Computed values

Calculations on trigonal Y₂MgCBr₄ in No. 164 (temperature: 300, mass of: Mg, mass: 190.0) with Boltzmann equation in r2SCAN+rVV10, with Mg's mass set to 190 yield a mean lattice thermal conductivity at 300 K by the Boltzmann equation in r2SCAN, with one element's mass changed of 4.22 W/(m K), a lattice thermal conductivity in its best direction at 300 K by the Boltzmann equation in r2SCAN, with one element's mass changed of 6.05 W/(m K), a lattice thermal conductivity in its worst direction at 300 K by the Boltzmann equation in r2SCAN, with one element's mass changed of 0.55 W/(m K), a ratio of the best direction's lattice thermal conductivity to the worst's at 300 K by the Boltzmann equation in r2SCAN, with one element's mass changed of 11.02, a mean lattice thermal conductivity with one isotope of each element at 300 K by the Boltzmann equation in r2SCAN, with one element's mass changed of 4.28 W/(m K) and a mean width of the phonons, as a share of their frequency, at 300 K by the Boltzmann equation in r2SCAN, with one element's mass changed of 2.2 %. Calculations on monoclinic Rb₂Cd₃O₄ in No. 15 (temperature: 300, mass of: Rb, mass: 43.0) with Boltzmann equation in r2SCAN, with Rb's mass set to 43 yield a mean lattice thermal conductivity at 300 K by the Boltzmann equation in r2SCAN, with one element's mass changed of 1.05 W/(m K), a lattice thermal conductivity in its best direction at 300 K by the Boltzmann equation in r2SCAN, with one element's mass changed of 1.41 W/(m K), a lattice thermal conductivity in its worst direction at 300 K by the Boltzmann equation in r2SCAN, with one element's mass changed of 0.83 W/(m K), a ratio of the best direction's lattice thermal conductivity to the worst's at 300 K by the Boltzmann equation in r2SCAN, with one element's mass changed of 1.70, a mean lattice thermal conductivity with one isotope of each element at 300 K by the Boltzmann equation in r2SCAN, with one element's mass changed of 1.05 W/(m K) and a mean width of the phonons, as a share of their frequency, at 300 K by the Boltzmann equation in r2SCAN, with one element's mass changed of 5.8 %.